First-principles data

HSE06+D3 predicts that C6Cl2N2S4 (#14) has a shortest Cl nearest-neighbour distance of 1.702 Å and a longest Cl–neighbour distance in the first coordination sphere of 1.702 Å.
DFT-r2SCAN gives InAl3P2As2 (#35) a calculated min. direct gap of 1.672 eV.
DFT-r2SCAN gives MgCd2Zn2O5 (I-4m2) (-1.6% biaxial strain in the (001) plane) a cell length a of 3.291 Å, a unit-cell edge length c of 24.76 Å, a crystallographic density Dx of 5.695 g/cm3, a mean NN distance of 2.020 Å, a shortest Cd nearest-neighbour distance of 2.192 Å and a longest Cd–neighbour distance in the first coordination sphere of 2.195 Å.
DFT-r2SCAN gives Zn4S2SeTe (#156) (+2% [0001] uniaxial strain) an average lateral strain of -0.430 %.